{"compound": "CrNb4", "space_group": "R-3m", "method": "vdW-DF3-opt1", "density of states within about 0.2 eV of the Fermi level [states/eV per atom]": 1.157}
{"compound": "PtMgZnSb", "space_group": "F-43m", "method": "r2SCAN+SOC", "density of states within about 0.2 eV of the Fermi level [states/eV per atom]": 0.470, "mean Fermi velocity [10⁵ m/s]": 7.063}
{"compound": "InAuPt", "space_group": "Imma", "method": "OFR2", "density of states within about 0.2 eV of the Fermi level [states/eV per atom]": 0.197}
{"compound": "AgSn2", "space_group": "Fm-3m", "system": "on the lattice of CuSn2", "method": "OFR2", "remark": "doubtful", "density of states within about 0.2 eV of the Fermi level [states/eV per atom]": 0.427, "mean Fermi velocity [10⁵ m/s]": 11.39}
{"compound": "BiCa", "space_group": "P6_3/mmc", "system": "(0001) plane strained biaxially by -1.6%", "method": "r2SCAN+SOC", "density of states within about 0.2 eV of the Fermi level [states/eV per atom]": 0.332, "mean Fermi velocity [10⁵ m/s]": 7.499, "mean in-plane stress, positive in tension [GPa]": -1.337}
{"compound": "Zn2MgSrSi2", "space_group": "P-3m1", "method": "r2SCAN", "density of states within about 0.2 eV of the Fermi level [states/eV per atom]": 0.117, "Drude plasma energy (mean over directions) [eV]": 1.919, "Drude plasma energy (in the basal plane) [eV]": 2.054, "Drude plasma energy (along c) [eV]": 1.614, "resistivity times mean free path, ρλ (mean over directions) [10⁻¹⁶ Ω m²]": 76.86, "resistivity times mean free path, ρλ (in the basal plane) [10⁻¹⁶ Ω m²]": 66.79}
{"compound": "AgCuAl", "space_group": "P-6m2", "method": "r2SCAN-L", "density of states within about 0.2 eV of the Fermi level [states/eV per atom]": 0.209, "mean Fermi velocity [10⁵ m/s]": 11.01}
{"compound": "V2MoRu", "space_group": "Fm-3m", "method": "PBEsol", "density of states within about 0.2 eV of the Fermi level [states/eV per atom]": 0.490, "Drude plasma energy (mean over directions) [eV]": 4.274, "resistivity times mean free path, ρλ (mean over directions) [10⁻¹⁶ Ω m²]": 12.94}
{"compound": "InZn3", "space_group": "I4/mmm", "system": "lattice parameters set to Pd3In values", "method": "HSEsol+SOC", "density of states within about 0.2 eV of the Fermi level [states/eV per atom]": 0.245}
{"compound": "GaZr3", "space_group": "Pm-3n", "method": "PBEsol", "density of states within about 0.2 eV of the Fermi level [states/eV per atom]": 1.091, "shear modulus (Hill average) [GPa]": 56.37, "Young's modulus (Hill average) [GPa]": 144.4, "elastic constant C11 [GPa]": 207.6, "elastic constant C12 [GPa]": 60.90, "elastic constant C44 [GPa]": 47.22}
{"compound": "HgLaSbO", "space_group": "P4/nmm", "method": "SCAN+rVV10", "density of states within about 0.2 eV of the Fermi level [states/eV per atom]": 0.092}
{"compound": "NiPd4Al5", "space_group": "P4/mmm", "system": "on the lattice of NiCu4Al5", "method": "LDA (VWN)", "density of states within about 0.2 eV of the Fermi level [states/eV per atom]": 0.315}
{"compound": "Sc4PAsBi2", "space_group": "P2/m", "method": "HSEsol+SOC", "density of states within about 0.2 eV of the Fermi level [states/eV per atom]": 0.190}
{"compound": "CoB", "space_group": "Pnma", "system": "-3% biaxial strain in the (010) plane", "method": "BLYP", "density of states within about 0.2 eV of the Fermi level [states/eV per atom]": 0.214, "energy relative to the unstrained cell [meV/atom]": 20.47, "mean in-plane stress, positive in tension [GPa]": -14.04}
{"compound": "BiTiS2", "space_group": "P-6m2", "system": "strained +3.6% in shear between [11-20] and [0001]", "method": "HSE06", "density of states within about 0.2 eV of the Fermi level [states/eV per atom]": 0.150, "spin polarisation near the Fermi level [%]": 10.04, "largest spin moment on one atom [μB]": 0.700, "energy relative to the unstrained cell [meV/atom]": 0.753, "shear stress [GPa]": 0.317}
{"compound": "MgTi2Sn", "space_group": "P4/mmm", "method": "LDA", "density of states within about 0.2 eV of the Fermi level [states/eV per atom]": 0.977, "mean Fermi velocity [10⁵ m/s]": 3.058}
{"compound": "GaTa", "space_group": "Cmcm", "method": "BEEF-vdW", "density of states within about 0.2 eV of the Fermi level [states/eV per atom]": 0.236, "mean Fermi velocity [10⁵ m/s]": 4.862, "Drude plasma energy (mean over directions) [eV]": 3.379, "resistivity times mean free path, ρλ (mean over directions) [10⁻¹⁶ Ω m²]": 25.35}
{"compound": "CoHf2", "space_group": "I4/mcm", "method": "r2SCAN-L", "density of states within about 0.2 eV of the Fermi level [states/eV per atom]": 1.039}
{"compound": "LaSiAl3", "space_group": "I4mm", "system": "lattice parameters set to LaGaAl3 values", "method": "PBEsol", "density of states within about 0.2 eV of the Fermi level [states/eV per atom]": 0.436, "Drude plasma energy (mean over directions) [eV]": 4.620, "Drude plasma energy (in the basal plane) [eV]": 4.322, "Drude plasma energy (along c) [eV]": 5.166, "resistivity times mean free path, ρλ (mean over directions) [10⁻¹⁶ Ω m²]": 14.61, "resistivity times mean free path, ρλ (in the basal plane) [10⁻¹⁶ Ω m²]": 16.68}
{"compound": "SnZn2AuLa", "space_group": "Imm2", "method": "optB88-vdW", "density of states within about 0.2 eV of the Fermi level [states/eV per atom]": 0.366}
{"compound": "Zn3Ti4", "space_group": "P6/mmm", "method": "HSE06", "density of states within about 0.2 eV of the Fermi level [states/eV per atom]": 0.914}
{"compound": "YLaAg4", "space_group": "F-43m", "method": "r2SCAN", "density of states within about 0.2 eV of the Fermi level [states/eV per atom]": 0.964}
{"compound": "SnGe", "space_group": "P-3m1", "system": "-0.8% biaxial strain in the (0001) plane", "method": "LDA (VWN)", "density of states within about 0.2 eV of the Fermi level [states/eV per atom]": 0.243, "mean Fermi velocity [10⁵ m/s]": 4.601}
{"compound": "Ti3Pt4", "space_group": "I4/mmm", "system": "+1.6% uniaxial strain along [100], other dimensions held", "method": "r2SCAN", "density of states within about 0.2 eV of the Fermi level [states/eV per atom]": 0.697, "energy relative to the unstrained cell [meV/atom]": 2.791, "uniaxial stress, positive in tension [GPa]": 3.578}